First-principles data

α-Al2O3 (R-3c), C on O's site next to a vacancy of O, charge 0, C1 symmetry | HSE06 at r²SCAN's lattice | ⟨d(C–Al)⟩ over 3 Al neighbors of the defect C 1.867 Å